Computed values

Formula, Space group, experimental value, Functional, Calculated band-gap energy [eV]
CoRuO4, "Pnc2, no. 30", -, DFT-HSE06, 0.50
CuTa2O6, "Immm, no. 71", CuTa2O6 (phase not stated): band gap = 2.4 eV (approximate), r²SCAN+U, 1.87